CuPt3Y2Ge4 (space group C222), Ni_Pt (4-fold site), site fraction 1/9 by r2SCAN+rVV10 → electronic density of states near the Fermi level (within about 0.4 eV) 0.401 states/eV per atom
Al3In3N4As2 (space group Cm), neutral V_N (next to 3 Al), simulation box of 36 atoms by HSEsol → electronic density of states near the Fermi level (within about 0.4 eV) 0.128 states/eV per atom
Ta5As2P3 (space group P-6m2), Si_As, site fraction 1/6 by r2SCAN meta-GGA (remark: doubtful) → electronic density of states near the Fermi level (within about 0.4 eV) 0.279 states/eV per atom
Hf6FeGe2 (space group P31m), neutral Fe-on-Ge antisite, 27-atom cell by HSE06 hybrid DFT → electronic density of states near the Fermi level (within about 0.4 eV) 0.731 states/eV per atom